DFT results

When Cr2Y2O7 (I41/a, tetragonal) is calculated with r²SCAN+U, the magnetic moment on the chromium atom is 1.76 μB.
We ran r²SCAN+rVV10 on Mg2AgRb3Br9 (P-3m1, trigonal) and found that its magnetic moment on the silver atom is 0.28 μB.
When Co2NiPt8 (C2/m) is calculated with r2SCAN, the magnetic moment on the cobalt atom is 2.26 μB and the magnetic moment on the nickel atom is 1.03 μB.
When Na2TlVBr6 (P1) is calculated with r²SCAN+U+rVV10, the magnetic moment on the vanadium atom is 1.87 μB.